scalar-relativistic r2SCAN gives the Mn + Bi system (two neutral atoms in free space) (lowest electronic state found, interaction energy divided by the bare nuclear Coulomb repulsion) (remark: not checked against measurements) a screening function φ(0.35 Å) of 0.0880, a screening function φ(0.4 Å) of 0.0688, a screening function φ(0.45 Å) of 0.0548, a screening function φ(0.5 Å) of 0.0442, a screening function φ(0.6 Å) of 0.0288 and a screening function φ(0.7 Å) of 0.0190.
scalar-relativistic r2SCAN gives the Zr + Pt system (two neutral atoms in free space) (lowest electronic state found, interaction energy divided by the bare nuclear Coulomb repulsion) (remark: not checked against measurements) a screening function φ(0.35 Å) of 0.0817, a screening function φ(0.4 Å) of 0.0642, a screening function φ(0.45 Å) of 0.0506, a screening function φ(0.5 Å) of 0.0398, a screening function φ(0.6 Å) of 0.0257 and a screening function φ(0.7 Å) of 0.0173.
scalar-relativistic r2SCAN gives the Sc + Au system (two neutral atoms in free space) (lowest electronic state found, interaction energy divided by the bare nuclear Coulomb repulsion) (remark: not checked against measurements) a screening function φ(1.3 Å) of 0.00211, a screening function φ(1.4 Å) of 0.00143, a screening function φ(1.5 Å) of 0.000942, a screening function φ(1.6 Å) of 0.000593, a screening function φ(1.8 Å) of 0.000137 and a screening function φ(2 Å) of -0.000112.
scalar-relativistic r2SCAN gives the Ca + Xe system (two neutral atoms in free space) (lowest electronic state found, interaction energy divided by the bare nuclear Coulomb repulsion) (remark: not checked against measurements) a screening function φ(0.6 Å) of 0.0407, a screening function φ(0.7 Å) of 0.0286, a screening function φ(0.8 Å) of 0.0211, a screening function φ(0.9 Å) of 0.0162, a screening function φ(1 Å) of 0.0126 and a screening function φ(1.1 Å) of 0.00965.
scalar-relativistic r2SCAN predicts that the Co + Sr system (two neutral atoms in free space) (lowest electronic state found, interaction energy divided by the bare nuclear Coulomb repulsion) (remark: not checked against measurements; r2SCAN's free Co atom has a configuration that isn't the lowest in CCSD(T)) has a screening function φ(1.5 Å) of 0.000702, a screening function φ(1.6 Å) of 0.000396, a screening function φ(1.8 Å) of 0.000114, a screening function φ(2 Å) of -5.9e-05 and a screening function φ(2.2 Å) of -0.000124.
scalar-relativistic r2SCAN predicts that an isolated pair of neutral Zr and Ag atoms (lowest electronic state found, the interaction energy over the bare nuclei's repulsion) (remark: not checked against measurements; r2SCAN's free Zr atom has a configuration that isn't the lowest in CCSD(T)) has a screening function φ(1.1 Å) of 0.00516, a screening function φ(1.2 Å) of 0.00361, a screening function φ(1.3 Å) of 0.00253, a screening function φ(1.4 Å) of 0.00176, a screening function φ(1.5 Å) of 0.00122 and a screening function φ(1.6 Å) of 0.000836.
scalar-relativistic r2SCAN gives the Br + W system (two neutral atoms in free space) (lowest electronic state found, interaction energy divided by the bare nuclear Coulomb repulsion) (remark: not checked against measurements) a screening function φ(0.35 Å) of 0.0830, a screening function φ(0.4 Å) of 0.0648, a screening function φ(0.45 Å) of 0.0514, a screening function φ(0.5 Å) of 0.0410, a screening function φ(0.6 Å) of 0.0257 and a screening function φ(0.7 Å) of 0.0167.
scalar-relativistic r2SCAN gives the Na + Bi system (two neutral atoms in free space) (lowest electronic state found, interaction energy divided by the bare nuclear Coulomb repulsion) (remark: not checked against measurements; lacks spin-orbit coupling, which matters here) a screening function φ(1.5 Å) of 0.00192, a screening function φ(1.6 Å) of 0.00144, a screening function φ(1.8 Å) of 0.000804, a screening function φ(2 Å) of 0.000414, a screening function φ(2.2 Å) of 0.000141 and a screening function φ(2.4 Å) of -4.92e-05.